{"formula": "CdBiO3", "sg": "R3, no. 146", "xc": "GGA-PBEsol", "stiffness matrix element C44 [GPa]": 30.23, "Hill-averaged Poisson ratio": 0.357, "isotropic aggregate V_P [km/s]": 4.310, "polycrystalline transverse sound velocity [km/s]": 2.032, "θ_D^el [K]": 280.1}
{"formula": "Fe4Pt2Pd2Ni (100)", "sg": "C2/m, no. 12", "case": "5.4 Å film", "xc": "r²SCAN", "total magnetic moment per atom [μB per atom]": 1.69}
{"formula": "Mg2Si", "sg": "Pnma", "case": "Ba substituting for Mg (12-fold site), 1 in 16", "xc": "GGA-PBEsol", "mean density of states in a window of roughly ±0.4 eV centred on E_F [states/eV per atom]": 0.282}
{"formula": "Ag2CO3", "sg": "P21/m", "case": "P substituting for C, 12.5% P", "xc": "r²SCAN", "lattice parameter a [Å]": 3.154, "b-axis length [Å]": 9.776, "c-axis lattice parameter [Å]": 4.949, "⟨d_NN⟩ (dopant site, 3-fold coordination) [Å]": 1.518, "change in average atomic volume [%]": 1.509}
{"formula": "Cs2IrCl4Br2", "sg": "I4/mmm, no. 139", "case": "antimony at the iridium position, 1 in 4", "xc": "GGA-PBEsol", "mean density of states in a window of roughly ±0.4 eV centred on E_F [states/eV per atom]": 0.591, "spin polarization around the Fermi energy [%]": -19.68, "net μ_spin per cell [μB]": 2.01, "largest local magnetic moment (spin contribution) [μB]": 0.415}
{"formula": "AgCuAl3", "sg": "I4mm", "case": "(110) surface, 11.9 Å film", "xc": "rev-vdW-DF2", "remark": "doubtful", "mean density of states in a window of roughly ±0.2 eV centred on E_F [states/eV per atom]": 0.493}
{"formula": "Hf2SnS5Se", "case": "zirconium at the hafnium position (next to 6 S) in a sheet, 1 in 6", "xc": "GGA-PBEsol", "electron affinity (EA) [eV]": 5.50}
{"formula": "α-As2Te3", "sg": "C2/m", "case": "Rh substituting for Te (site 2 of 3), 1 in 18", "xc": "r2SCAN+D3(BJ)", "calculated HOMO-LUMO gap [eV]": 0.000}